(11-20)-oriented AlS2Sn surface (R-3m, rhombohedral), 5.2 Å thick film | HISS | N(E) within ~0.2 eV of EF 0.306 states/eV per atom
(110)-oriented GaNiPtRh surface (F-43m, cubic), 6.3 Å thick film | HSE06 (remark: doubtful: the cells may be in different spin or electronic states, so their differences needn't come from the stated change) | N(E) within ~0.2 eV of EF 0.255 states/eV per atom | spin polarization ratio near the Fermi energy -0.44 % | maximum atom-resolved spin moment 1.339 μB
(10-10)-oriented CoSn surface (P63/mmc, hexagonal), 6.7 Å thick film | HSE06 | N(E) within ~0.2 eV of EF 0.397 states/eV per atom
Ag3CoCu2 (C2/m, monoclinic) | vdW-DF-C09 | N(E) within ~0.2 eV of EF 0.812 states/eV per atom | spin polarization ratio near the Fermi energy -65.50 % | maximum atom-resolved spin moment 1.566 μB
(110)-oriented CoRuSc2 surface (P4/mmm, tetragonal), 11.1 Å thick film | optB86b-vdW (remark: doubtful) | N(E) within ~0.2 eV of EF 0.868 states/eV per atom
(110)-oriented C2N3Ti8 surface (C2/m, monoclinic), 15.3 Å thick film | PBEsol | N(E) within ~0.2 eV of EF 0.730 states/eV per atom
GaIrV, (10-10) film, thickness ≈ 12 Å, indices referred to the ordered cell, In substituted for the outermost Ga | HSE06 | N(E) within ~0.2 eV of EF 0.490 states/eV per atom
(0001)-oriented Pt2Te surface (P63/mmc, hexagonal), 4.3 Å thick film | HISS | N(E) within ~0.2 eV of EF 0.503 states/eV per atom
(001)-oriented Ga2NiSc surface (Cmcm, orthorhombic), 9.6 Å thick film | PBEsol | N(E) within ~0.2 eV of EF 0.598 states/eV per atom
(100)-oriented D022 Pd3V surface, 5.7 Å thick film | PBEsol (remark: not the ground state) | N(E) within ~0.2 eV of EF 1.101 states/eV per atom | spin polarization ratio near the Fermi energy 56.77 % | maximum atom-resolved spin moment 1.602 μB
(110)-oriented Ni4Ru surface (I4/m, tetragonal), 4.0 Å thick film | r2SCAN+rVV10 | N(E) within ~0.2 eV of EF 1.887 states/eV per atom
(100)-oriented NiPPd surface (P4/nmm, tetragonal), 14.3 Å thick film | r2SCAN | N(E) within ~0.2 eV of EF 0.453 states/eV per atom
(110)-oriented Fe2La2NP2 surface (C2/m, monoclinic), 6.9 Å thick film | r2SCAN+rVV10 | N(E) within ~0.2 eV of EF 0.632 states/eV per atom
(001)-oriented Ge2NbSc2Ti surface (P-4m2, tetragonal), 14.6 Å thick film | r2SCAN+SOC | N(E) within ~0.2 eV of EF 0.582 states/eV per atom
(110)-oriented NbTaVW surface (F-43m, cubic), 9.0 Å thick film | HISS+SOC | N(E) within ~0.2 eV of EF 0.838 states/eV per atom
(100)-oriented AgAl3 surface (P4/nmm, tetragonal), 12.9 Å thick film | LDA (remark: doubtful) | N(E) within ~0.2 eV of EF 0.375 states/eV per atom
(100)-oriented Cu3Ni2Y2 surface (C2/m, monoclinic), 4.4 Å thick film | LDA | N(E) within ~0.2 eV of EF 0.463 states/eV per atom
(100)-oriented AgGaLa6 surface (I4/mmm, tetragonal), 10.6 Å thick film | HSE06 | N(E) within ~0.2 eV of EF 0.847 states/eV per atom
(100)-oriented Ba2PSb2Sc2 surface (I4/mmm, tetragonal), 12.3 Å thick film | HSE06 | N(E) within ~0.2 eV of EF 0.399 states/eV per atom
(10-10)-oriented CaGe3V surface (P63/mmc, hexagonal), 5.3 Å thick film | HSE06 (remark: doubtful) | N(E) within ~0.2 eV of EF 0.356 states/eV per atom
Co8Pt3 (C2/m), (100) surface, 7.8 Å film | r2SCAN+rVV10 | N(E) within ~0.2 eV of EF 0.758 states/eV per atom | spin polarization ratio near the Fermi energy -66.68 % | maximum atom-resolved spin moment 2.195 μB
Rh2Pt (I4/mmm), (110) surface, 9.5 Å film | HSE06 | N(E) within ~0.2 eV of EF 1.082 states/eV per atom
(100)-oriented AlGaHf surface (P4/nmm, tetragonal), 9.6 Å thick film | r2SCAN+SOC | N(E) within ~0.2 eV of EF 0.548 states/eV per atom
(110)-oriented Ni4PtSc5 surface (P4/mmm, tetragonal), 8.9 Å thick film | WC (remark: doubtful) | N(E) within ~0.2 eV of EF 0.695 states/eV per atom
K2MgCoH6 (P-3m1), (11-20) surface, 8.6 Å film | HSE06 | N(E) within ~0.2 eV of EF 0.272 states/eV per atom
Mg3HfAu4 (P4/mmm), (110) surface, 4.6 Å film | r2SCAN (remark: doubtful) | N(E) within ~0.2 eV of EF 0.670 states/eV per atom
(10-10)-oriented Al3IrPd2Y3 surface (P-62m, hexagonal), 12.1 Å thick film | PBEsol | N(E) within ~0.2 eV of EF 0.741 states/eV per atom
GeNbSc, (001) film, thickness ≈ 7 Å, indices referred to the ordered cell, As substituted for the outermost Sc | HSE06 | N(E) within ~0.2 eV of EF 0.230 states/eV per atom
NpAsS (P4/nmm), (100) surface, 3.8 Å film | LDA | N(E) within ~0.2 eV of EF 2.791 states/eV per atom | spin polarization ratio near the Fermi energy 96.55 % | maximum atom-resolved spin moment 3.266 μB
GeRu2Ta, (100) film, thickness ≈ 8 Å, indices referred to the ordered cell, Os substituted for the outermost Ru | r2SCAN | N(E) within ~0.2 eV of EF 0.609 states/eV per atom
AlCr4V, (101) film, thickness of about 8 Å, with substitution of the outermost Cr by W | WC | N(E) within ~0.2 eV of EF 0.855 states/eV per atom
(110)-oriented Nb5Ta2 surface (I4/mmm, tetragonal), 4.6 Å thick film | r2SCAN | N(E) within ~0.2 eV of EF 1.362 states/eV per atom